r²SCAN gives CrB-type ScSi in Cmcm an average DOS within approximately ±0.4 eV of the Fermi level of 0.486 states/eV per atom. HSE gives a neutral Ge interstitial in GeSi4C2 in Cm (42-atom cell) an average DOS within approximately ±0.4 eV of the Fermi level of 0.118 states/eV per atom. AM05 predicts that a Ni-on-Nb substitution (Ni_Nb) in L12 Ru3Nb (on 1 of 8 sublattice sites) has an average DOS within approximately ±0.4 eV of the Fermi level of 1.092 states/eV per atom. optB88-vdW predicts that Al4Cu3Ti7 in P4mm has an average DOS within approximately ±0.4 eV of the Fermi level of 0.979 states/eV per atom. HSE gives an Ir-on-Pt substitution (Ir_Pt) in PtRhSi in F-43m (on 1 of 8 sublattice sites) an average DOS within approximately ±0.4 eV of the Fermi level of 0.285 states/eV per atom. r²SCAN predicts that a Zn-on-Al substitution (Zn_Al) (site 1 of 3) in Al6CuPt in Pmmm (on 1 of 24 sublattice sites) has an average DOS within approximately ±0.4 eV of the Fermi level of 0.352 states/eV per atom. vdW-DF3-opt2 predicts that a neutral Ti self-interstitial (Ti_i) in TiNb3C2Ge2 in P3m1 (supercell size: 32 atoms) has an average DOS within approximately ±0.4 eV of the Fermi level of 0.455 states/eV per atom. BEEF-vdW predicts that K substituting for Ba in Ba2Nb5O9 in P4/mmm (1 in 4) has an average DOS within approximately ±0.4 eV of the Fermi level of 0.207 states/eV per atom.